Simulation summary

orthorhombic barium palladium platinum oxide BaPdPt$_2$O$_6$ [Cmmm] by GAM → ΔE$_f$ -0.67 eV/atom
CsAgTe [P63/mmc] by WC (remark: without LO-TO splitting) → ω$_{max}$(Γ) 140 cm⁻¹
hexagonal zirconium vanadium boride ZrV$_2$B$_6$ [P6/mmm] by PBEsol → average DOS within approximately ±0.2 eV of the Fermi level 0.378 states/eV per atom, Voigt–Reuss–Hill shear modulus 232.5 GPa, isotropic Young's modulus in the Voigt–Reuss–Hill (VRH) scheme 543.7 GPa, C$_{11}$ 642.9 GPa, C$_{12}$ 91.59 GPa, C$_{13}$ 142.8 GPa
cubic barium silicide [P4$_3$32], +1% uniaxial strain along [001] by SevenNet-l3i5 (machine-learned potential) → energy relative to the unstrained structure 0.168 meV/atom, tension-positive uniaxial stress 0.212 GPa
orthorhombic gallium monoselenide [Pnnm] by r2SCAN → calculated density 4.691 g/cm^3, avg. NN distance r$_{NN}$ 2.452 Å, lattice parameter c 3.840 Å, ⟨d$_{NN}$⟩ (Ga site, 4-fold coordination) 2.456 Å; vs experimental value: GaSe (hexagonal): density 5.03 g/cm³ (300 K)
monoclinic niobium diphosphide [C2/m], -0.5% biaxial strain in the (001) plane by PET-OMat-S (machine-learned potential) → atomic volume 16.2 Å³ per atom
tetragonal scandium aluminum nitride ScAlN$_2$ [P$\bar{4}$m2], at 4.5 GPa by PET-MAD-S 1.6 (machine-learned potential) → atomic volume 12.1 Å³ per atom
hexagonal Ba-Pt compound BaPt [P6$_3$/mmc] by MACE-MPA-0 (machine-learned potential) → frequency of the lowest Γ-point optical mode (negative values denote imaginary frequencies) 41.89 cm⁻¹
MnNiPdSe6 [P312] by rev-vdW-DF2 (remark: not the ground state) → magnetic moment per atom 0.30 Bohr magnetons per atom
monoclinic barium calcium strontium fluoride Ba$_2$CaSr$_3$F$_6$ [C2/m] by HSE06 → average DOS within approximately ±0.4 eV of the Fermi level 0.303 states/eV per atom, enthalpy of mixing ΔH$_{mix}$ from the R$\bar{3}$m end members BaSrF$_2$ and CaSrF$_2$ 3.508 meV/atom
orthorhombic Nb-Mo-W compound Nb$_6$MoW$_3$ [Amm2] by r2SCAN → atomic volume 17.0 Å³ per atom
tetragonal Mn-Pt compound MnPt$_5$ [P4/mmm] by MACE-MPA-0 (machine-learned potential) (remark: not the ground state) → C$_{44}$ 80.03 GPa, Hill-averaged Poisson ratio 0.374, speed of sound (longitudinal, polycrystalline) 4.144 km s⁻¹, speed of sound (shear waves, polycrystal) 1.860 km s⁻¹, Θ$_D$ (elastic) 250.9 K